Computed values

Mg2Si2P3Sb in C2, on the lattice of Mg2Si2P3As
functional: DFT-HSE06
calculated minimum direct band gap: 1.435 eV